DFT results

Compound; Space group; Functional; Maximum clamped Pockels coefficient r^S [pm/V]; Largest clamped electro-optic figure of merit n³r/ε with ε along the field [pm/V]; Maximum clamped electro-optic figure of merit n³r [pm/V]
gallium orthovanadate (GaVO4); I-4; at 0 K, r²SCAN; 1.90; 1.61; 8.9